DFT results

a-InGaZnO₄ at a low density of 5.53 g/cm³, O atom (bonded to 3 In and 1 Zn; 2.75 Å from the defect) at an O vacancy holding one H (charge +1; as H on metal; the missing O was bonded to 4 In; nearest metals In at 2.2 Å, In at 2.3 Å, In at 2.5 Å, In at 2.5 Å and Ga at 3.5 Å)
functional: r²SCAN
remark: such values missed their lab check; a learned potential made the glass
¹⁷O C_Q: -2.63 MHz
ηQ: 0.44

V₇Al₄₅ in C2/m
functional: optB88-vdW//rev-vdW-DF2
formation energy from the elements: -0.17 eV atom⁻¹

initially clean MgO(100) with 2.8 adsorbed HBr molecules per nm², 1.41 nm² cell
functional: r2SCAN+rVV10
remark: a rebuilt layer, which a real surface needn't reach
energy of the highest occupied electronic state in the slab's upper half, with the vacuum level at zero: -6.80 eV
conduction band minimum of the slab's upper half relative to vacuum: -2.42 eV

OH-terminated α-cristobalite SiO₂(101) (single silanols, 4.9 nm⁻²), ordered monolayer of the silanetriol C7H10O3Si (O-H* + R-Si(OH)3 → O-Si(OH)2R* + H2O, R = benzyl)
functional: r2SCAN+rVV10 on rev-vdW-DF2 geometries
remark: this kind of calculation missed its lab check; the silanes aren't cross-linked
surface coverage giving the lowest energy per molecule, out of 2.45 and 4.9: 2.45 molecules/nm²

Ta in Im3̄m, vacancy-mediated Ti diffusion, on Ta's site, paired with a vacancy of Ta
functional: r²SCAN
remark: not checked against measurements
Em (3D): 0.80 eV
energy of the highest solute–vacancy exchange transition state above the lowest-energy solute–vacancy pair: 0.57 eV
impurity–vacancy binding energy (positive if attractive): 0.18 eV

bare TiN(100), reaction Mo(MeCp)(CO)2(NO) → O* + C8H7MoNO2* (Mo(MeCp)(CO)2(NO) = dicarbonyl(methylcyclopentadienyl)(nitrosyl)molybdenum) at a full inhibitor layer of bis(dimethylamino)dimethylsilane (bound by SiMe2(NMe2)2 → SiC4H12N* + C2H6N*; 1.1 per nm²), 1.78 nm² cell, gas at 10 Pa
functional: transition-state theory on rev-vdW-DF2//r2SCAN+rVV10
remark: not checked against measurements; from a constrained structure, not a true saddle; its electronic state is in doubt; the rate leaves out the wait in a deeper state, so may be far too fast; the top may be a constrained point on the way into the layer; with estimated vibrations
common logarithm of the net per-site reaction rate in s⁻¹ at 150 °C, competition from other reactions ignored: -3.1
common logarithm of the net per-site reaction rate in s⁻¹ at 250 °C, competition from other reactions ignored: -3.1
common logarithm of the net per-site reaction rate in s⁻¹ at 350 °C, competition from other reactions ignored: -3.0

Si, Ta at an interstitial site, net spin 1 μB at charge 0 and 0 μB at charge -1
functional: HISS
remark: such values missed their lab check
vertical PL energy, conduction band electron captured by the defect at q = 0: 0.07 eV
vertical optical ionization energy, electron to the conduction band, initial charge state -1: 0.24 eV
vertical emission energy for recombination of a valence band hole with the defect in charge state -1: 1.18 eV
vertical optical transition energy for hole ionization at q = 0: 1.34 eV

reaction 2 Ru(chd)(CO)3(g) + Si3H8(g) → Ru2Si3(s) + 2 C6H6(g) + 6 CO(g) + 6 H2(g), chd: 1,3-cyclohexadiene
functional: r2SCAN+rVV10//rev-vdW-DF2
remark: this method missed its lab check, putting depositions too far uphill
electronic contribution to the reaction energy: 1.92 eV
Gibbs free energy of reaction at 200 °C and 1 bar partial pressure of each gas: -5.59 eV
Gibbs free energy of reaction at 300 °C and 1 bar partial pressure of each gas: -6.96 eV
Gibbs free energy of reaction at 400 °C and 1 bar partial pressure of each gas: -8.32 eV

HfZrO₄ in Pc, substitutional Al on the Hf site, polar orthorhombic phase, Hf and Zr in alternate (001) planes, charge 0, spin 1/2, about C1 symmetry, nucleus: Zr with 7 O at 2.01 to 2.40 Å, 2.4 Å from the atom with the most spin
functional: PBEsol on HSE06 geometries
remark: a lower, rearranged state exists; the isotropic part lacks core polarization
axial hyperfine parameter b of ⁹¹Zr (defined by A∥ = a + 2b): -0.52 MHz

one He atom on free-standing monolayer 1H-MoS2 with two S vacancies, one in each face and as close as they can be
functional: rev-vdW-DF2 on r2SCAN+rVV10 geometries
remark: r2SCAN+rVV10 missed its lab check on the few such cases measured; bonds of the sheet break open; partly strain, at r2SCAN+rVV10's lattice constant
energy of the penetration transition state with respect to the free gas: 3.98 eV
ΔE‡ for passage through the sheet from the physisorption well: 4.01 eV

a-Al₂O₃/a-InGaZnO₄ interface with a nearby oxygen vacancy, 2.0 Å into the amorphous Al2O3 from interface 2, at a site bonded to 2 Al
functional: r²SCAN
remark: one site in one model; one charge is only metastable; not converged with the cell's size; a lower structure may be missing; the same calculation in HSE06 missed its lab check
Fermi level above the amorphous InGaZnO₄ VBM at which charge states +2 and +1 have equal formation energy: 3.86 eV
Fermi level above the amorphous InGaZnO₄ VBM at which charge states +2 and 0 have equal formation energy: 2.96 eV

6-layer stack of H-MoTe2 in AbA BcB AbA BcB AbA BcB stacking, sites lettered from the bottom, anions in capitals
functional: optB86b-vdW
remark: not checked against measurements
lattice constant a (taken from the isolated layer and kept fixed): 3.518 Å
interlayer binding energy per unit area per interface: 24.94 meV/Å^2
potential step (top vacuum minus bottom vacuum): -56.7 mV
2D sheet polarization normal to the plane (positive toward the top): -0.502 pC/m

supported Pt_5 cluster on bare TaC(100), lowest heaped or upright form
functional: r2SCAN+rVV10
minimum intra-cluster Pt-Pt bond length: 2.67 Å
min. distance to a surface carbon atom: 1.98 Å
total Bader charge of the cluster: -1.83 e
net spin magnetisation of the cluster by Hirshfeld partitioning: 0.0 Bohr magnetons
binding energy of the cluster to the surface, relative to the free cluster in the same frozen geometry (positive if bound): 14.27 eV

P21/c phase of Hf₀.₅Zr₀.₅O₂, clamped to the polar phase's (111) plane at +1% biaxial strain, in its own lowest orientation, one quasi-random Hf16Zr16O64 cell
functional: r2SCAN+rVV10
theoretical density: 8.373 g cm⁻³
effective polar vibrational mode frequency: 343 cm^-1

amorphous mixed oxide of indium, gallium and zinc in the atomic proportions 2:1:1, Ga atom (bonded to 6 O; 2.32 Å from the defect) at an O vacancy holding two H (charge +2; as one H on metal and a hydroxyl; the missing O was bonded to 4 In; nearest metals In at 2.0 Å, In at 2.3 Å, In at 2.4 Å, In at 2.7 Å and In at 3.6 Å)
functional: HSE06 on r2SCAN geometries
remark: such values missed their lab check; a learned potential made the glass
⁷¹Ga QCC (C_Q): -10.6 MHz

gaseous CHF2CH2⁺, singlet, rearranged, cation of: 2,2-difluoroethyl radical
functional: ωB97X-D3(BJ)
partial charge per F atom (Hirshfeld): 0.11 e

amorphous mixed oxide of indium, gallium and zinc in the atomic proportions 4:2:3, In atom (with a share of the trapped electrons; neighbours O at 2.08, 2.11 and 2.13 Å; nearest metal Zn at 2.63 Å; 3.43 Å from the defect) at interstitial H (charge -1; as a hydroxyl; nearest metals Zn at 2.3 Å, Zn at 2.3 Å, Zn at 2.5 Å, In at 2.7 Å and In at 3.1 Å)
functional: HSE06 ΔSCF on r2SCAN geometries
remark: not checked against measurements; a learned potential made the glass; it may ionize in a larger cell; metals trap two of the electrons, and in HSE06 such forms are almost never as stable as charge +1; without the cell's charged background, about 0.2 eV higher per unit of positive charge
In 3d binding energy relative to the average for indium in the defect-free film: -1.01 eV

gaseous NbMe2⁻, quintet, anion of: dimethylniobium
functional: B2GP-PLYP-D3(BJ)//ωB97X-D3(BJ)
remark: a ground state's spin is unsure
triplet energy relative to the quintet (without ZPE): 0.10 eV

NbAs in I4₁md, suspended 0.62 nm diameter [100]-oriented nanowire, 6 atoms per repeat, as Nb3As3
functional: RPBE on rescaled r2SCAN geometries
remark: this method missed its lab check on elements' work functions
work function: 4.13 eV

reaction NbCp(CO)4* → Nb(CO)4* + (Cp)* on Si-terminated NbSi2(10-12)
functional: harmonic transition-state theory on RPBE//rev-vdW-DF2
remark: the barrier may be far too high, as the path may not begin at the reactant's lowest pose; the reactant is unbound in this method, so this means little
log10 of the forward rate constant in s⁻¹ at 200 °C: 2.2
log10 of the forward rate constant in s⁻¹ at 300 °C: 4.1
log10 of the forward rate constant in s⁻¹ at 400 °C: 5.5

non-crystalline La₂O₃ layer over a non-crystalline HfO₂ underlayer, Hf atom (bonded to 6 O at 2.03 to 2.21 Å; 5.7 Å into the amorphous HfO2 from the interface) in a stack
functional: HSE06 ΔSCF
remark: atoms' shifts narrowly missed their lab check; one small model of the interface; the frozen core made Hf's shifts 21% too large in test molecules
ΔBE(Hf 4f) vs. the amorphous HfO₂ interior mean: 0.01 eV

Rh in Fm-3m, W on Rh's site
functional: PBEsol + defect scattering theory
residual resistivity per atomic percent in the dilute limit: 2.11 μΩ cm per at.%

Pt adatom on a free-standing 1T-PtS₂ monolayer containing a single top-layer S vacancy, at the transition state for passing through
functional: r2SCAN+rVV10
deformation energy of the sheet: 4.03 eV

amorphous mixed oxide of indium, gallium and zinc in the atomic proportions 1:2:1, Zn atom (neighbours O at 1.84, 1.91 and 1.99 Å; nearest metal Ga at 2.73 Å; 2.0 Å from the defect) at an O vacancy (charge +1; the missing O was bonded to 1 In, 1 Ga and 1 Zn; nearest metals In at 1.9 Å, Zn at 2.0 Å, Ga at 2.6 Å, Ga at 3.7 Å and Ga at 3.9 Å)
functional: HSE06 on r2SCAN geometries
remark: not checked against measurements; a learned potential made the glass; the isotropic part lacks core polarization; this form is never the stable one in HSE06
⁶⁷Zn Fermi contact coupling constant: -14.4 MHz
⁶⁷Zn HFC tensor principal value of least magnitude: -8.4 MHz
⁶⁷Zn hyperfine tensor eigenvalue of second-largest magnitude: -13.5 MHz
⁶⁷Zn hyperfine coupling Azz (largest-magnitude principal value): -21.3 MHz

gaseous RuOF2
functional: ωB97M(2)//PBE0-D3(BJ)
remark: a ground state's spin is unsure
energy of the triplet relative to the singlet: 30.7 kJ/mol

substitutional cobalt impurity on a host site 4.6 Å below the stepped (211) face of iridium
functional: rev-vdW-DF2
remark: this method missed its lab check on pure metals
substitutional defect formation energy E_f (μ_Co from ferromagnetic bulk Co, μ_Ir from bulk Ir): 0.22 eV

rock-salt PbS, Ta at an interstitial site
functional: HSE06 + a hydrogenic model with r2SCAN's band mass
remark: a lower state may be missing; spin-orbit coupling matters here, and is left out; less sure for a partly filled d or f shell; an unsure finite-size correction; this method missed its lab check
E(5+/4+) - E_VBM: 0.78 eV
E_CBM - E(5+/4+): 0.03 eV

H-decorated O vacancy near the interface of amorphous HfO₂ on amorphous InGaZn₄O₇, 0.1 Å into the amorphous InGaZn4O7 from interface 2
functional: HSE06
remark: one site in one model; one charge is only metastable; the glass itself may hold the carrier; the passivant doesn't stay bonded at the defect; includes a wider rearrangement of the stack; its depth differs with its charge; this method missed its lab check
Fermi level above the amorphous InGaZn₄O₇ VBM at which charge states +3 and +1 have equal formation energy: 2.93 eV

180° domain wall parallel to (101̄0) in Zn₀.₈₃₃Ca₀.₁₆₇O (wurtzite, P6_3mc), the zigzag inversion boundary IDB*, one random arrangement of 216 sites
functional: PBEsol on r2SCAN+rVV10 geometries
remark: not checked against measurements
domain wall formation energy (DWE): 129 mJ/m²

polar Pca2₁ Hf₀.₅Zr₀.₅O₂ containing La on 6.25% of cation sites together with compensating O-site vacancies on 1.56% of O sites, (001) film at -1% biaxial strain, one quasi-random Hf15Zr15La2O63 cell, uniform polarization reversal with oxygen crossing the cation planes, through Pbcm
functional: r2SCAN+rVV10
volume per cation site at the transition state: 33.27 Å^3
calculated bandgap energy (at the transition state): 4.01 eV

S-decorated O vacancy near the interface of amorphous Al₂O₃ on amorphous InGaZn₄O₇, 0.1 Å into the amorphous Al2O3 from interface 1
functional: HISS
remark: one site in one model; a nearby site is lower; a lower state of another sort isn't counted; a lower structure may be missing; the defect moves or rebonds away from this site; its depth differs with its charge; not checked against measurements
passivation reaction energy (negative if exothermic) exchanging atoms with orthorhombic S8 (Fermi level at mid-gap of amorphous InGaZn4O7): 0.29 eV
reaction energy of defect + H₂S → passivated defect + H₂ (negative if exothermic), Fermi level at mid-gap of amorphous InGaZn₄O₇: 0.79 eV

amorphous mixed oxide of indium, gallium and zinc in the atomic proportions 5:1:3, O atom (bonded to 3 In; 3.00 Å from the defect) at an O vacancy (charge +2; the missing O was bonded to 3 In; nearest metals In at 2.3 Å, In at 2.6 Å, In at 2.6 Å, Zn at 2.9 Å and In at 2.9 Å)
functional: r²SCAN
remark: such values missed their lab check; a learned potential made the glass
¹⁷O C_Q: 3.56 MHz
ηQ: 0.70